Within DFT-r2SCAN, NiRh3Cu2Al2 (Fmm2) (remark: doubtful: it includes the strain energy of another functional's geometry) is found to have an energy of mixing from Ni2CuAl and Rh2CuAl in the Pmm2 structure of 15.95 meV/atom. Within RPBE, AlCuNiRh (Pmm2) (remark: doubtful: it includes the strain energy of another functional's geometry) is found to have an energy of mixing from Ni2CuAl and Rh2CuAl in the Pmm2 structure of 31.55 meV/atom. Al2Cu2Ni3Rh (Fmm2) was studied in RPBE (remark: doubtful: it includes the strain energy of another functional's geometry), where its energy of mixing from Ni2CuAl and Rh2CuAl in the Pmm2 structure equals 18.25 meV/atom.